r2SCAN-D4//ωB97X-D3(BJ) gives the gas-phase dissociative ionization e⁻ + BO(OH) → BO + OH⁺ + 2 e⁻ (remark: not checked against measurements) a thermochemical threshold energy at 0 K of 18.91 eV. PBE0-D3(BJ)//ωB97X-D3(BJ) predicts that the gas-phase ion-pair formation e⁻ + PdCp → Pd⁺ + Cp⁻ + e⁻ (remark: not checked against measurements; a structure keeps a stray imaginary mode) has a thermochemical threshold energy at 0 K of 8.42 eV. PBE0-D3(BJ)//ωB97X-D3(BJ) gives the gas-phase ion-pair formation e⁻ + SiCl4(NHMe2) → SiCl4⁻ + HNMe2⁺ + e⁻ (remark: not checked against measurements) a thermochemical threshold energy at 0 K of 7.45 eV. B2GP-PLYP-D3(BJ)//ωB97X-D3(BJ) gives the gas-phase dissociative electron attachment e⁻ + GeCl3(SMe) → GeCl3 + SMe⁻ (remark: not checked against measurements) a thermochemical threshold energy at 0 K of 1.35 eV. ωB97M-V//ωB97X-D3(BJ) predicts that the gas-phase dissociative ionization e⁻ + MoCl(PMe3) → MoCl + PMe3⁺ + 2 e⁻ (remark: not checked against measurements) has a thermochemical threshold energy at 0 K of 9.38 eV. B2GP-PLYP-D3(BJ)//ωB97X-D3(BJ) gives the DEA reaction of an isolated Fe(C₆H₆) molecule yielding Fe⁻ and neutral C₆H₆ (remark: not checked against measurements) a thermochemical threshold energy at 0 K of 0.11 eV. r2SCAN-D4//ωB97X-D3(BJ) gives the gas-phase ion-pair formation e⁻ + Pb(OH)3 → Pb(OH)2⁺ + OH⁻ + e⁻ (remark: not checked against measurements) a thermochemical threshold energy at 0 K of 8.74 eV. PBE0-D3(BJ)//ωB97X-D3(BJ) gives the gas-phase dissociative electron attachment e⁻ + SiBr2I → SiBr2⁻ + I (remark: not checked against measurements) a thermochemical threshold energy at 0 K of 0.12 eV.